compound & symmetry & system & method & remark & Fermi contact term a for ¹⁰⁷Ag [MHz] & anisotropic ¹⁰⁷Ag hyperfine constant b (A∥ = a + 2b) [MHz] \\
\hline
zinc-blende SiGe & F-43m & Ag on Si's site, an ordered alloy, charge 0, spin 1/2, about Cs symmetry, nucleus: Ag with 4 Ge at 2.47 to 2.54 Å, part of the defect, 2.53 Å from the atom with the most spin & PBEsol on HSE06 geometries & transition-metal guests' couplings missed their lab check; not the lowest state that a search found; not HSE06's ground state; may be spin-contaminated; sensitive to the k-mesh; rough, as it's sensitive to the k-mesh & 4.16 & 11.8 \\